{"compound": "monoclinic CaCd2ZnO4", "space_group": "Pm", "method": "GGA-PBE", "mh* (harmonic average over directions) [m₀]": 0.507}
{"compound": "trigonal Al2Ge2O5", "space_group": "P-3m1", "system": "constrained to the Sc2Ge2O5 lattice", "method": "r²SCAN", "mh* (harmonic average over directions) [m₀]": 1.168}
{"compound": "rhombohedral MgSb2TiS6", "space_group": "R3", "method": "GGA-PBEsol", "mh* (harmonic average over directions) [m₀]": 0.619}
{"compound": "cubic Mg3Y2P4", "space_group": "P-43m", "system": "constrained to the Mg3Y2As4 lattice", "method": "GGA-PBE", "mh* (harmonic average over directions) [m₀]": 0.605}